Calculated properties

| compound | space group | system | functional | remark | minimum principal component of the elastic dipole tensor, charge state +4, Fermi level at the valence band maximum (positive for expansion) [eV] | P<sub>2</sub> (principal elastic dipole components ordered P<sub>1</sub> ≤ P<sub>2</sub> ≤ P<sub>3</sub>, positive = expansive), q = +4, E<sub>F</sub> = E<sub>VBM</sub> [eV] | maximum eigenvalue of the elastic dipole tensor P<sub>ij</sub> for q = +4 and E<sub>F</sub> = E<sub>VBM</sub> (positive = expansive) [eV] |
|---|---|---|---|---|---|---|---|
| polar orthorhombic hafnium dioxide | Pca2<sub>1</sub> | interstitial titanium atom, most stable configuration on the diffusion path | hybrid DFT (HSE06) | not checked against measurements | 18.6 | 29.4 | 52.2 |